First-principles data

Task: estimate the r²SCAN result for Bi<sub>6</sub>Ca<sub>4</sub>O<sub>13</sub> in Amm2.
Answer: largest linear electro-optic coefficient 5.86 pm/V, max. electro-optic FOM (n³r) 68.1 pm/V and largest n³r divided by the dielectric constant along the field 1.65 pm/V